DFT results

HfO2/SiO2 (La-doped) on Si(001), O atom (bonded to 2 Si at 1.61 to 1.62 Å with an angle of 130°; 1.3 Å into the amorphous SiO2 from the SiO2/HfO2 interface nearest the channel's upper face) in a stack
functional: PBEsol ΔSCF on HSE06 geometries
remark: atoms' shifts narrowly missed their lab check; one small model of the interface
O 1s binding energy shift with respect to the average peak position within the amorphous SiO2 on the upper surface of the channel: 0.22 eV
initial-state component of the O 1s binding-energy shift, referenced to the average peak position inside the a-SiO2 on the channel's top surface: 0.19 eV
final-state contribution to the O 1s core-level shift relative to the mean line inside the amorphous SiO2 on the upper face of the channel: 0.03 eV

intermediate of the gas-phase ligand exchange ScCp2Cl + BH3 → ScHCp2 + BH2Cl, S = 0, new bonds formed and old bonds not yet broken
functional: PW6B95-D3(BJ)//ωB97X-D3(BJ)
remark: not checked against measurements
298 K enthalpy referenced to the isolated reactants: -117.2 kJ mol⁻¹

the gas-phase reaction SnMe3(NHiPr) → SnHMe3 + HN=CMe2
functional: ωB97M-V//PBE0-D3(BJ)
remark: not checked against measurements
enthalpy change of the reaction at 298 K: 77.2 kJ mol⁻¹
ΔrG (298 K, 1 bar): 28 kJ mol⁻¹
ΔrG (500 K, 1 bar): -8 kJ mol⁻¹
ΔrG (700 K, 1 bar): -44 kJ mol⁻¹

gas-phase reaction Al(NMe2)2(OiPr) → Al(NMe2)(OiPr) + NMe2
functional: a collision-limit estimate on ωB97M-V//PBE0-D3(BJ)
remark: not checked against measurements
log10 of an upper bound on the high-pressure rate constant in s⁻¹ at 200 °C: -23.0
log10 of an upper bound on the high-pressure rate constant in s⁻¹ at 300 °C: -15.5
log10 of an upper bound on the high-pressure rate constant in s⁻¹ at 400 °C: -10.2

bare W(110), Mo atom (in ClMoO2; bonded to 2 O and Cl, and to 2 W of the surface) of reacted MoO2Cl2 (split into ClMoO2 (on W) and Cl (on W)), coverage 0.88 per nm²
functional: RPBE ΔSCF on r2SCAN+rVV10 geometries
remark: its lab check passed, but had no case like this; its calibration, in a metal, may not carry over; other products may be lower; less sure for a transition metal in a compound
Mo 3d5/2 core-level binding energy relative to EF (calibrated against one experimental peak): 228.45 eV

Cl-terminated Si(110), reaction GeH4(g) + Cl* → H* + GeH3Cl(g) (exchange with a surface group; the two bonds swap partners) at a surface Si atom, surface cell area 1.25 nm²
functional: HSE06-D3(BJ)//r2SCAN+rVV10
remark: not checked against measurements; includes the strain of a crowded layer
adsorption energy before reaction (negative if bound): -0.22 eV
reaction energy from separated reactants to separated products: -0.16 eV
reaction energy from separated reactants to adsorbed products, before desorption: -0.49 eV
energy required to desorb the gaseous product: 0.34 eV

TiN(100) (clean surface), tricarbonyl(1,3-cyclohexadiene)ruthenium adsorbed on a full inhibitor layer of bis(dimethylamino)dimethylsilane (bound by SiMe2(NMe2)2 → SiC4H12N* + C2H6N*; 1.1 per nm²), 1.78 nm² surface unit cell
functional: r2SCAN+rVV10
remark: not checked against measurements
molecular adsorption energy (negative if bound): -0.97 eV

bare Ru(0001), Cl atom (in Cl2Si; bonded to Si, and to Ru of the surface) of reacted Si2Cl6 (split into ClSi (on Ru), 3 × Cl (on Ru) and Cl2Si (on Ru)), coverage 0.99 per nm²
functional: RPBE ΔSCF on r2SCAN+rVV10 geometries
remark: its lab check passed, but had no case like this; other products may be lower
Cl 2p3/2 core-level binding energy relative to EF (calibrated against one experimental peak): 199.06 eV

one fluorine atom introduced into the amorphous TiN structure, in one cell, at the highest saddle of the easiest endless path, with nearby atoms Ti 1.94, Ti 2.05, N 2.16, Ti 2.25 Å away, without zero-point energy
functional: DFT-r2SCAN
remark: not checked against measurements; a cell of the glass isn't fully settled; for H in metallic glasses such barriers are mostly above the measured ones; a learned potential made the glass
overall activation barrier per atom for permeation from F2 in the gas phase: -1.43 eV

AlH2Cl(ads) → AlHCl(ads) + H(ads) on the Ir(111) surface
functional: rev-vdW-DF2
remark: this method puts whole depositions too far uphill; a bond is so stretched that an adsorbate may be little more than its pieces
ΔE of reaction with adsorbates at infinite separation: 0.05 eV

Au3Cd (Pm-3m), DFT-r2SCAN optimised crystal structure
functional: r2SCAN + Boltzmann transport with a constant mean free path
remark: this method missed its lab check
weak-field ordinary Hall coefficient at 295 K: -0.648 ×10⁻¹⁰ m³/C

the reaction cyclo[CCCHCHCH]* → CHCHCHCC* on Al-terminated RuAl(100) precovered with 5.6 Cl per nm², 1.07 nm² cell
functional: harmonic transition-state theory on r2SCAN+rVV10//rev-vdW-DF2
remark: the same calculation in rev-vdW-DF2 missed its lab check on clean surfaces' barriers; the surface itself rearranges; the search may have missed a lower arrangement of the layer
log10(k_−1/s⁻¹), reverse step, T = 300 °C: 3.7

amorphous Si3N4 with 4.3 NH2 and 4.3 NH per nm², reaction [C5H7O2]* + Hf(NO3)4 → NO3* + [C5H7O2]Hf(NO3)3 at a full inhibitor layer of acetylacetone (enol) (bound by Hacac + NH2* → C5H7O2* + NH3; 3.4 per nm²), less one molecule per cell,, 1.16 nm² cell
functional: optB88-vdW//r2SCAN+rVV10
remark: not checked against measurements; its edge-sharing tetrahedra may be unusually reactive; one patch of a glass that a learned potential made; the separated products may be too high; the slab has a lower form
reaction energy from the separated reactants to the separated products: -0.41 eV

fluorine-terminated bixbyite-type In2O3(111) with a F surface density of 3.4 nm⁻², reaction In(HCOO)2* + F* → In vacancy + InF(HCOO)2(g) at a top In atom (originally bonded to 3 O and 3 F), surface unit cell of 1.78 nm²
functional: ωB97M-V//r2SCAN+rVV10
remark: not checked against measurements; a state may be metastable
energy required for desorption of the etch product: 5.78 eV

amorphous In-Zn mixed oxide with a molar In-to-Zn ratio of 1:3, O atom (bonded to 2 In and 2 Zn at 1.95 to 2.22 Å), defect-free quenched configuration #1
functional: DFT-r2SCAN
remark: such values missed their lab check; a learned potential made the glass
oxygen-17 quadrupolar coupling C_Q: -1.79 MHz
asymmetry ηQ of the quadrupole coupling tensor: 0.69

O-site vacancy defect within a 180° ferroelectric domain wall lying in the (100) plane of tetragonal PbTiO3, a, b lattice-matched to SrTiO3, defect charge +2 e, position (0, 0.5, 0.5) in fractions of the non-polar parent unit cell, 1 defect/65 Å² of domain wall
functional: HSE06 on r2SCAN+rVV10 geometries
remark: not checked against measurements; uncorrected for its images' field, which can attract the wall
defect–domain-wall binding energy (positive = attractive): 0.341 eV
unsigned energy difference of the defect between the two domains: 0.002 eV

amorphous InGaZnO4, In atom (bonded to 6 O at 2.08 to 2.44 Å), defect-free quenched configuration #6
functional: DFT-r2SCAN
remark: such values missed their lab check, which had only other elements; a learned potential made the glass
¹¹⁵In C_Q: 175 MHz
asymmetry ηQ of the quadrupole coupling tensor: 0.32

Si(001) 2×1 surface without co-adsorbates, reaction SiH2* → SiH* + H* (decomposition of an adsorbed fragment; the group's H moves to a surface Si atom that is bonded to its site) bridging neighbouring atoms of two dimers in one row (Si and Ge), surface cell area 2.36 nm²
functional: r2SCAN+rVV10
remark: this method missed its lab check on barriers; a state with two lone dangling bonds may have a lower, spin-polarized form
forward reaction barrier, Ea,fwd: 1.00 eV
reverse barrier height Eb,rev: 0.84 eV

amorphous Ga-Zn mixed oxide with a molar Ga-to-Zn ratio of 1:5, O atom (bonded to 1 Ga and 2 Zn at 1.84 to 1.98 Å), defect-free quenched configuration #2
functional: HSE06 on r2SCAN geometries
remark: such values missed their lab check; a learned potential made the glass
oxygen-17 quadrupolar coupling C_Q: 4.31 MHz

Sc-doped layered hexagonal GaN (41.7% of cation sites, layers held flat), epitaxially strained to the (0001) plane of the wurtzite phase at +1% biaxial strain, single Ga28Sc20N48 SQS
functional: HSE06 on r2SCAN+rVV10 geometries
remark: not checked against measurements
valence band maximum relative to that of the wurtzite film, aligned at the anions: 0.84 eV
ΔEc (conduction-band edge minus that of the wurtzite film, anion-referenced): 0.13 eV

Ti3AlC(001)–amorphous HfO2–Ti3AlC(001) junction, Al atom (bonded to 8 Ti at 2.65 to 2.92 Å; in the electrode's outer plane) in a stack
functional: r2SCAN ΔSCF
remark: atoms' shifts narrowly missed their lab check; one small model of the interface; the stack's own moments are left out
Al 2p core-level binding energy referenced to EF and calibrated against one experimental peak: 71.75 eV

Ti-site Mo in amorphous Ti47N33O20, averaged over sites
functional: DFT-r2SCAN
remark: not checked against measurements; a learned potential made the glass; sites were chosen for an easy hop of the host's atom
binding energy to a neighboring Ti vacancy (positive = attractive): -0.17 eV

dissociative electron attachment to gas-phase C2H3Cl producing CHCl⁻ and CH2, parent molecule: chloroethylene
functional: CCSD(T)//ωB97X-D3(BJ)
remark: not checked against measurements
0 K thermochemical limit for the reaction: 5.80 eV

reaction C2F3(g) → CF2C(g) + F(g), parent molecule: trifluorovinyl radical
functional: ωB97M-V//ωB97X-D3(BJ)
remark: not checked against measurements
bond dissociation energy at 0 K: 4.42 eV